Simulation summary

the Ti-Mn compound Ti7Mn2 (C2/m, no. 12) (-1.6% equibiaxial strain in (001)) was studied in DFT-r2SCAN, where its V/N equals 15.1 Å3/atom.
Within DFT-HSE06, ordered ZnS0.25Se0.5Te0.25 (P-4m2, no. 115) is found to have a calculated E_gap of 2.23 eV.
the Sc-Fe-Al-Ga compound Sc2FeAl4Ga2 (I4/mmm, no. 139) was studied in DFT-HSE06, where its E_f equals -0.35 eV/atom.
the Zr-Ti-Fe compound ZrTiFe7 (Cm, no. 8) was studied in MACE-MPA-0 (machine-learned potential), where its V/N equals 13.3 Å3/atom.
the silver selenide AgSe (I4/m, no. 87) (uniaxial strain ∥ [001]: -1.2%) was studied in TASK, where its DOS within ~0.2 eV of EF equals 0.310 states/eV per atom.
the barium bismuth bromide Ba2BiBr (R-3m, no. 166) was studied in EV93, where its calculated lowest direct band-gap energy E_dir equals 1.319 eV.
MgZn3Hg2S2Se4 (Cm, no. 8) was studied in TM, where its average electron effective mass equals 0.10 m_0.
Within DFT-r2SCAN, a sheet of Pb2SeTe (on the lattice of Sn2SeTe) is found to have a hole effective mass (harmonic mean over directions) of 0.224 m_0.
Within rev-vdW-DF2, ZrSHCl (R3m, no. 160) (remark: without LO-TO splitting) is found to have a top zone-centre optical mode of 1368 cm⁻¹.
the barium bismuth oxide Ba5Bi2O2 (P4/mmm, no. 123) was studied in TPSSh, where its calculated E_gap equals 0.67 eV.
InGa3NAs3 (P3m1, no. 156) was studied in DFT-HSE06, where its calculated E_gap equals 0.00 eV.
Within MACE-MPA-0 (machine-learned potential), γ-trititanium pentoxide (sheared by +4.5% between the [010] and [100] axes) is found to have a strain energy per atom of 3.765 meV per atom and a stress in shear of 2.496 GPa.
V2OF5 (C2, no. 5) (-3.6% equibiaxial strain in (001)) was studied in DFT-r2SCAN, where its V/N equals 11.7 Å3/atom.
Within rVV10, Ti4AlGeC2 (P-6m2) is found to have a DOS within ~0.2 eV of EF of 0.402 states/eV per atom.
Within DFT-PBEsol, the Fe-Co-Pt compound FeCo9Pt2 (P3m1, no. 156) is found to have a mass density of 11.73 g/cm^3, an average nearest-neighbor distance of 2.448 angstrom, a cell parameter a of 2.558 angstrom, a lattice parameter c of 24.37 angstrom and a Pt-site bond length averaged over the 12 nearest neighbours of 2.609 angstrom.
Within rev-vdW-DF2, Li2GeI4 (I4/mmm) is found to have an average electron effective mass of 0.15 m_0.
Within DFT-PBEsol, the Nb-Mn-Al compound Nb2Mn3Al (P4/mmm, no. 123) (at the lattice parameters of V2Mn3Al) is found to have a magnetic moment per atom of 0.18 μB/atom.
VMo4Sn (Cmmm) was studied in optB88-vdW, where its DOS within ~0.2 eV of EF equals 1.019 states/eV per atom.
Within DFT-PBEsol, PbBiSe2F (P4/nmm, no. 129) is found to have a V/N of 24.4 Å3/atom.
the Ti-Nb-Bi compound TiNbBi (P4/nmm, no. 129) was studied in DFT-HSE06, where its V/N equals 19.4 Å3/atom.
Within SG4, the Y-Sc-Zr-Cu compound YScZr6Cu4 (Amm2, no. 38) is found to have a DOS within ~0.4 eV of EF of 0.931 states/eV per atom.
Within LAK, the tin zirconium titanium oxide SnZrTi2O8 (P422, no. 89) is found to have an E_f of -3.04 eV/atom.
the Pt-Cu-Sn-Pb compound Pt6Cu8SnPb (P-1, no. 2) was studied in PET-OMat-S (machine-learned potential), where its V/N equals 14.7 Å3/atom.
CaCrBr6 (R-3) was studied in BEEF-vdW, where its E_f equals -1.26 eV/atom.
Within DFT-HSE06, the scandium titanium bismuth oxide ScTi2BiO6 (I4mm, no. 107) is found to have a calculated E_gap of 0.00 eV.
the La-Ga-Bi compound LaGaBi2 (P6/mmm, no. 191) was studied in DFT-PBEsol, where its DOS within ~0.4 eV of EF equals 0.311 states/eV per atom.
the magnesium indium phosphide MgIn2P2 (P63/mmc, no. 194) was studied in DFT-HSE06, where its DOS within ~0.2 eV of EF equals 0.024 states/eV per atom.
Within DFT-r2SCAN, the Nb-Ta-Mo compound NbTa5Mo6 (Immm, no. 71) (P = 3 GPa) is found to have a V/N of 16.4 Å3/atom.
Within DFT-HSE06, Cd3Pb2Se4Te (R3m, no. 160) is found to have a V/N of 34.2 Å3/atom.
orthorhombic mercuric oxide (ε = -2.4% along [010], all other strain components zero) was studied in r2SCAN+D3(BJ) (remark: doubtful), where its hole effective mass (harmonic mean over directions) equals 1.237 m_0.
Pt2CoPdNi4Si4 (Amm2, no. 38) was studied in HSEsol, where its calculated E_gap equals 0.00 eV.
the Ca-Co-Ni-Ga compound CaCoNi2Ga4 (R-3m, no. 166) (+0.75% equibiaxial strain in (10-10)) was studied in MACE-MPA-0 (machine-learned potential), where its strain energy per atom equals 0.703 meV per atom and its ⟨σ∥⟩ (tension positive) equals 0.935 GPa.